compound	space group	functional	mean Bader basin volume V_Bader of Sc [Å³]	mean Bader basin volume V_Bader of P [Å³]	mean Bader basin volume V_Bader of N [Å³]	mean Bader basin volume V_Bader of Se [Å³]
Sc8P3NSe4	R-3m	r2SCAN	10.8	26.5	18.0	28.4